Calculated properties

| crystal | symmetry | case | method | remark | result |
|---|---|---|---|---|---|
| F3 H1 Tl4 | - | free-standing 2D crystal | GGA-PBE | doubtful | electron affinity 2.32 eV |
| monoclinic O3 S5 Zr4 | Pm | - | GGA-PBEsol | doubtful: the cell and its end members may not have kept one structure | energy of mixing from ZrO2 and ZrS2 in the Pnma structure 104.9 meV/atom |
| stishovite (SiO$_{2}$) | - | substitutional nitrogen on the oxygen site, 1 in every 16 substituted | WC | - | net spin moment of the cell 1 μB; largest spin moment on one atom 0.750 μB |
| orthorhombic Al6 Nb1 W1 | Cmmm | neutral aluminum antisite on the niobium site, calculated in a cell of 32 atoms | GGA-PBEsol | - | density of states within about 0.4 eV of the Fermi level 0.362 states/eV per atom |